Crystal	Space group	Case	Functional	Remark	Result
SiGe5C6	No. 157	-	DFT (PBEsol)	-	harmonic average of the effective mass of holes over crystal directions 0.455 m_e; Voigt–Reuss–Hill shear modulus 139.1 GPa; aggregate Young's modulus Y (VRH) 328.8 GPa; maximum phonon frequency at Γ (simulation cell) 911.0 cm⁻¹; excess enthalpy over a mechanical mixture of P-6m2 GeC and P-6m2 SiC 0.147 meV/atom; isotropic Poisson ratio (VRH) 0.182
red HgI2	-	two-dimensional crystal, 1 ML	PBE+D3(BJ)	doubtful	harmonic average of the effective mass of holes over crystal directions 0.810 m_e
Zn4SnSiO8	F-43m	-	DFT (PBEsol)	doubtful: two programs disagree under PBEsol	harmonic average of the effective mass of holes over crystal directions 2.326 m_e
B4P3N	No. 8	-	GFN1-xTB (tight binding)	-	harmonic average of the effective mass of holes over crystal directions 0.351 m_e; Voigt–Reuss–Hill shear modulus 138.3 GPa; aggregate Young's modulus Y (VRH) 333.0 GPa; maximum phonon frequency at Γ (simulation cell) 890.7 cm⁻¹; excess enthalpy over a mechanical mixture of P63mc BN and P63mc BP 320.4 meV/atom; isotropic Poisson ratio (VRH) 0.203
HfSn2S5Se	Cm	-	rev-vdW-DF2	doubtful	harmonic average of the effective mass of holes over crystal directions 0.395 m_e
Sb2S3	R-3m	sheet, 3 layers	SCAN	-	harmonic average of the effective mass of holes over crystal directions 0.813 m_e
BiSb3Se2Te4	No. 6	-	DFT (PBE)	doubtful	harmonic average of the effective mass of holes over crystal directions 0.689 m_e
ordered Hf0.75Zr0.25Se1.25S0.75	-	two-dimensional crystal	DFT (PBEsol)	-	harmonic average of the effective mass of holes over crystal directions 0.182 m_e